## amorphous In-Zn-O with In:Zn = 1:3, O atom (bonded to 2 In and 2 Zn; to 3 In and 1 Zn without the defect; 3.40 Å from the defect) at an O vacancy (charge +2; the missing O was bonded to 2 In and 2 Zn; nearest metals Zn at 2.1 Å, Zn at 2.5 Å, In at 2.5 Å, Zn at 2.9 Å and In at 2.9 Å)
r2SCAN meta-GGA results
remark: such values missed their lab check; a learned potential made the glass; includes a lasting rearrangement of the glass
¹⁷O quadrupole coupling constant (C_Q): 2.66 MHz
electric field gradient asymmetry parameter: 0.78

## amorphous In-Ga-O with In:Ga = 3:1, O atom (bonded to 3 In and 1 Ga at 1.86 to 2.40 Å), quenched, defect-free, sample ID 7
LAK on r²SCAN geometries results
remark: such values missed their lab check; a learned potential made the glass
¹⁷O quadrupole coupling constant (C_Q): -2.85 MHz

## amorphous Ga-Zn-O with Ga:Zn = 2:1, O atom (bonded to 1 Ga and 3 Zn at 1.93 to 2.02 Å), quenched, defect-free, sample ID 3
LAK on r²SCAN geometries results
remark: such values missed their lab check; a learned potential made the glass
¹⁷O quadrupole coupling constant (C_Q): -2.64 MHz

## amorphous In-Ga oxide (In:Ga = 2:1), O atom (bonded to 4 In; 2.80 Å from the defect) at interstitial H (charge +1; as a hydroxyl; nearest metals In at 2.5 Å, In at 2.6 Å, In at 2.7 Å, In at 2.7 Å and Ga at 3.2 Å)
r2SCAN meta-GGA results
remark: such values missed their lab check; a learned potential made the glass
¹⁷O quadrupole coupling constant (C_Q): 1.93 MHz
electric field gradient asymmetry parameter: 0.52

## a-InGaZnO (In:Ga:Zn = 3:2:1), O atom (neighbours In at 2.02 Å (which has 4 O), In at 2.09 Å (5 O), In at 2.16 Å (5 O); 2.61 Å from the defect) at an O vacancy (charge 0; the missing O was bonded to 1 In, 1 Ga and 1 Zn; nearest metals Zn at 1.6 Å, Ga at 1.6 Å, In at 2.2 Å, Ga at 3.2 Å and Ga at 3.7 Å)
LAK on r²SCAN geometries results
remark: such values missed their lab check; a learned potential made the glass
¹⁷O quadrupole coupling constant (C_Q): 4.59 MHz
electric field gradient asymmetry parameter: 0.44

## amorphous In-Zn oxide (In:Zn = 1:2), O atom (bonded to 3 In and 1 Zn; to 2 In and 2 Zn without the defect; 3.05 Å from the defect) at an O vacancy holding one H (charge -1; as H on metal; the missing O was bonded to 1 In and 3 Zn; nearest metals Zn at 1.9 Å, Zn at 2.1 Å, In at 2.3 Å, Zn at 2.4 Å and Zn at 2.8 Å)
HSE06 on r²SCAN geometries results
remark: such values missed their lab check; a learned potential made the glass; it may ionize in a larger cell; metals trap two of the electrons, and in HSE06 such forms are almost never as stable as charge +1
¹⁷O quadrupole coupling constant (C_Q): 2.39 MHz

## a-InGaZnO (In:Ga:Zn = 1:2:1), O atom (bonded to 1 In, 1 Ga and 2 Zn; 3.32 Å from the defect) at interstitial H (charge +1; as a hydroxyl; nearest metals In at 2.6 Å, Zn at 2.7 Å, In at 2.8 Å, Zn at 2.9 Å and In at 3.0 Å)
r2SCAN meta-GGA results
remark: such values missed their lab check; a learned potential made the glass; the sign means little, as η is near 1
¹⁷O quadrupole coupling constant (C_Q): 3.28 MHz
electric field gradient asymmetry parameter: 0.98

## amorphous Ga-Zn-O with Ga:Zn = 1:2, O atom (bonded to 2 Ga and 1 Zn; 3.00 Å from the defect) at an O vacancy (charge +2; the missing O was bonded to 1 Ga and 2 Zn; nearest metals Zn at 2.1 Å, Zn at 2.1 Å, Ga at 2.5 Å, Zn at 2.9 Å and Zn at 3.3 Å)
r2SCAN meta-GGA results
remark: such values missed their lab check; a learned potential made the glass; includes a lasting rearrangement of the glass
¹⁷O quadrupole coupling constant (C_Q): 5.62 MHz
electric field gradient asymmetry parameter: 0.08

## a-InGaZnO (In:Ga:Zn = 1:4:1), O atom (bonded to 3 Ga; 2.73 Å from the defect) at an O vacancy (charge 0; the missing O was bonded to 3 Ga; nearest metals Ga at 1.4 Å, Ga at 1.7 Å, Ga at 2.0 Å, Ga at 3.3 Å and Ga at 3.7 Å)
HSE06 on r²SCAN geometries results
remark: such values missed their lab check; a learned potential made the glass; includes a lasting rearrangement of the glass
¹⁷O quadrupole coupling constant (C_Q): 7.17 MHz

## a-InGaZnO4, O atom (bonded to 2 Ga and 1 Zn; 3.20 Å from the defect) at an O vacancy with one H 2.2 Å away (charge -1; as H on metal; the missing O was bonded to 1 Ga and 2 Zn; the metals nearest to the vacant site are Zn at 1.6 Å, Ga at 1.7 Å, Zn at 1.7 Å, Zn at 2.7 Å and Zn at 3.3 Å)
LAK on r²SCAN geometries results
remark: such values missed their lab check; a learned potential made the glass; it may ionize in a larger cell; metals trap two of the electrons, and in HSE06 such forms are almost never as stable as charge +1
¹⁷O quadrupole coupling constant (C_Q): 4.82 MHz

## a-InGaZnO (In:Ga:Zn = 1:3:6), O atom (bonded to 1 Ga and 3 Zn at 1.87 to 2.24 Å), quenched, defect-free, sample ID 7
LAK on r²SCAN geometries results
remark: such values missed their lab check; a learned potential made the glass; the sign means little, as η is near 1
¹⁷O quadrupole coupling constant (C_Q): 2.96 MHz

## a-InGaZnO (In:Ga:Zn = 2:1:1), O atom (bonded to 4 In; 2.70 Å from the defect) at an O vacancy holding two H (charge +2; as one H on metal and a hydroxyl; the missing O was bonded to 1 In, 2 Ga and 1 Zn; nearest metals Ga at 1.7 Å, Zn at 2.0 Å, In at 2.2 Å, Ga at 2.9 Å and In at 3.8 Å)
LAK on r²SCAN geometries results
remark: such values missed their lab check; a learned potential made the glass
¹⁷O quadrupole coupling constant (C_Q): -1.33 MHz

## amorphous In-Zn oxide (In:Zn = 2:1), O atom (bonded to 2 In and 2 Zn; 2.93 Å from the defect) at an O vacancy holding one H (charge +1; as H on metal; the missing O was bonded to 4 In; nearest metals In at 2.1 Å, In at 2.2 Å, In at 2.4 Å, In at 2.8 Å and Zn at 3.7 Å)
HSE06 on r²SCAN geometries results
remark: such values missed their lab check; a learned potential made the glass; the structure isn't a minimum in HSE06
¹⁷O quadrupole coupling constant (C_Q): 4.18 MHz

## amorphous In-Ga oxide (In:Ga = 1:5), O atom (bonded to 1 In and 2 Ga; 2.31 Å from the defect) at an O vacancy (charge +2; the missing O was bonded to 1 In and 2 Ga; nearest metals Ga at 1.7 Å, Ga at 2.3 Å, In at 2.5 Å, Ga at 3.0 Å and Ga at 3.2 Å)
LAK on r²SCAN geometries results
remark: such values missed their lab check; a learned potential made the glass
¹⁷O quadrupole coupling constant (C_Q): 4.75 MHz

## amorphous In-Zn oxide (In:Zn = 5:1), O atom (bonded to 4 In; 3.02 Å from the defect) at an O vacancy holding one H (charge +1; as H on metal; the missing O was bonded to 4 In; nearest metals In at 2.1 Å, In at 2.2 Å, In at 2.2 Å, In at 2.4 Å and In at 3.8 Å)
r2SCAN meta-GGA results
remark: such values missed their lab check; a learned potential made the glass; includes a lasting rearrangement of the glass
¹⁷O quadrupole coupling constant (C_Q): 2.17 MHz
electric field gradient asymmetry parameter: 0.46

## amorphous In-Ga-Zn oxide (In:Ga:Zn = 3:1:1), O atom (bonded to 3 In; 3.69 Å from the defect) at an O vacancy (charge 0; the missing O was bonded to 2 In and 2 Zn; nearest metals Zn at 1.5 Å, In at 1.9 Å, In at 2.3 Å, Zn at 2.3 Å and Zn at 3.5 Å)
r2SCAN meta-GGA results
remark: such values missed their lab check; a learned potential made the glass; it may ionize in a larger cell
¹⁷O quadrupole coupling constant (C_Q): 5.17 MHz
electric field gradient asymmetry parameter: 0.24

## a-In2O3, O atom (bonded to 4 In; 2.30 Å from the defect) at an O vacancy holding one H (charge +1; as H on metal; the missing O was bonded to 4 In; nearest metals In at 1.9 Å, In at 2.2 Å, In at 2.2 Å, In at 2.7 Å and In at 3.4 Å)
LAK on r²SCAN geometries results
remark: such values missed their lab check; a learned potential made the glass
¹⁷O quadrupole coupling constant (C_Q): 1.91 MHz

## amorphous In-Zn-O with In:Zn = 1:1, O atom (bonded to 1 In and 3 Zn; 3.11 Å from the defect) at an O vacancy holding one H (charge +1; as H on metal; the missing O was bonded to 1 In and 3 Zn; nearest metals Zn at 2.0 Å, In at 2.2 Å, Zn at 2.3 Å, In at 3.0 Å and Zn at 3.1 Å)
r2SCAN meta-GGA results
remark: such values missed their lab check; a learned potential made the glass; includes a lasting rearrangement of the glass
¹⁷O quadrupole coupling constant (C_Q): 2.79 MHz
electric field gradient asymmetry parameter: 0.62

## amorphous In-Ga-O with In:Ga = 1:2, O atom (bonded to 3 Ga; 3.96 Å from the defect) at interstitial H (charge -1; as a hydroxyl; nearest metals Ga at 2.4 Å, Ga at 2.4 Å, Ga at 2.5 Å, Ga at 2.7 Å and In at 2.9 Å)
LAK on r²SCAN geometries results
remark: such values missed their lab check; a learned potential made the glass; metals trap two of the electrons, and in HSE06 such forms are almost never as stable as charge +1; includes a lasting rearrangement of the glass
¹⁷O quadrupole coupling constant (C_Q): 6.08 MHz

## a-InGaZnO (In:Ga:Zn = 5:1:3), O atom (bonded to 1 Ga and 3 Zn; 3.90 Å from the defect) at an O vacancy (charge 0; the missing O was bonded to 2 In, 1 Ga and 1 Zn; nearest metals In at 1.7 Å, In at 1.9 Å, Zn at 2.6 Å, Ga at 3.2 Å and Ga at 3.3 Å)
r2SCAN meta-GGA results
remark: such values missed their lab check; a learned potential made the glass
¹⁷O quadrupole coupling constant (C_Q): 3.29 MHz
electric field gradient asymmetry parameter: 0.52

## a-Ga2O3, O atom (bonded to 3 Ga; 2.78 Å from the defect) at an O vacancy (charge +2; the missing O was bonded to 3 Ga; nearest metals Ga at 1.6 Å, Ga at 2.5 Å, Ga at 2.7 Å, Ga at 3.2 Å and Ga at 3.3 Å)
r2SCAN meta-GGA results
remark: such values missed their lab check; a learned potential made the glass
¹⁷O quadrupole coupling constant (C_Q): 5.78 MHz
electric field gradient asymmetry parameter: 0.76

## amorphous Ga-Zn oxide (Ga:Zn = 1:1), O atom (bonded to 1 Ga and 2 Zn; 1.47 Å from the defect) at interstitial H (charge -1; as a hydroxyl; nearest metals Ga at 2.3 Å, Zn at 2.4 Å, Zn at 2.6 Å, Zn at 2.7 Å and Zn at 2.9 Å)
HSE06 on r²SCAN geometries results
remark: such values missed their lab check; a learned potential made the glass; metals trap two of the electrons
¹⁷O quadrupole coupling constant (C_Q): -4.53 MHz

## amorphous Ga-Zn-O with Ga:Zn = 1:5, O atom (bonded to 1 Ga and 2 Zn; 3.18 Å from the defect) at an O vacancy (charge 0; the missing O was bonded to 1 Ga and 3 Zn; nearest metals Zn at 1.6 Å, Ga at 1.6 Å, Zn at 2.4 Å, Zn at 2.4 Å and Ga at 3.2 Å)
r2SCAN meta-GGA results
remark: such values missed their lab check; a learned potential made the glass
¹⁷O quadrupole coupling constant (C_Q): 5.98 MHz
electric field gradient asymmetry parameter: 0.15

## a-InGaZnO (In:Ga:Zn = 2:1:2), O atom (bonded to 2 In, 1 Ga and 1 Zn; 3.84 Å from the defect) at an O vacancy holding one H (charge +1; as H on metal; the missing O was bonded to 2 In and 1 Zn; nearest metals In at 2.1 Å, Zn at 2.5 Å, Zn at 2.6 Å, In at 2.7 Å and Zn at 3.2 Å)
r2SCAN meta-GGA results
remark: such values missed their lab check; a learned potential made the glass
¹⁷O quadrupole coupling constant (C_Q): -1.59 MHz
electric field gradient asymmetry parameter: 0.16

## a-InGaZnO (In:Ga:Zn = 2:1:3), O atom (bonded to 2 In and 1 Ga; 2.72 Å from the defect) at interstitial H (charge -1; as a hydroxyl; nearest metals In at 2.3 Å, In at 2.5 Å, Zn at 2.5 Å, Zn at 2.6 Å and Zn at 2.7 Å)
r2SCAN meta-GGA results
remark: such values missed their lab check; a learned potential made the glass; metals trap two of the electrons, and in HSE06 such forms are almost never as stable as charge +1
¹⁷O quadrupole coupling constant (C_Q): 4.37 MHz
electric field gradient asymmetry parameter: 0.30

## amorphous Ga-Zn-O with Ga:Zn = 5:1, O atom (bonded to 3 Ga; 3.04 Å from the defect) at interstitial H (charge -1; as H on metal; nearest metals Ga at 1.5 Å, Ga at 2.7 Å, Ga at 2.8 Å, Ga at 3.2 Å and Zn at 3.4 Å)
r2SCAN meta-GGA results
remark: such values missed their lab check; a learned potential made the glass; usually not the lowest form at this charge
¹⁷O quadrupole coupling constant (C_Q): 5.62 MHz
electric field gradient asymmetry parameter: 0.28

## a-InGaZnO (In:Ga:Zn = 4:1:1), O atom (bonded to 2 In and 1 Ga; 3.77 Å from the defect) at interstitial H (charge -1; as a hydroxyl; nearest metals In at 2.6 Å, In at 2.7 Å, In at 2.7 Å, In at 3.0 Å and In at 3.1 Å)
r2SCAN meta-GGA results
remark: such values missed their lab check; a learned potential made the glass; it may ionize in a larger cell; metals trap two of the electrons, and in HSE06 such forms are almost never as stable as charge +1
¹⁷O quadrupole coupling constant (C_Q): 5.40 MHz
electric field gradient asymmetry parameter: 0.25

## amorphous In-Ga-Zn oxide (In:Ga:Zn = 1:1:2), O atom (bonded to 1 Ga and 3 Zn; 3.96 Å from the defect) at interstitial H (charge -1; as H on metal; nearest metals Zn at 1.6 Å, Zn at 1.9 Å, Ga at 2.5 Å, Zn at 2.6 Å and Ga at 3.0 Å)
HSE06 on r²SCAN geometries results
remark: such values missed their lab check; a learned potential made the glass; usually not the lowest form at this charge
¹⁷O quadrupole coupling constant (C_Q): 2.21 MHz

## amorphous In-Ga-O with In:Ga = 1:1, O atom (bonded to 1 In and 2 Ga; to 2 In and 2 Ga without the defect; 3.06 Å from the defect) at interstitial H (charge +1; as a hydroxyl; nearest metals In at 2.5 Å, Ga at 2.7 Å, In at 2.7 Å, In at 2.8 Å and Ga at 2.9 Å)
r2SCAN meta-GGA results
remark: such values missed their lab check; a learned potential made the glass
¹⁷O quadrupole coupling constant (C_Q): 3.36 MHz
electric field gradient asymmetry parameter: 0.78

## a-InGaZnO (In:Ga:Zn = 1:1:4), O atom (bonded to 1 In, 1 Ga and 1 Zn at 1.85 to 2.11 Å), quenched, defect-free, sample ID 5
r²SCAN with semicore states results
remark: such values missed their lab check; a learned potential made the glass
¹⁷O quadrupole coupling constant (C_Q): 4.81 MHz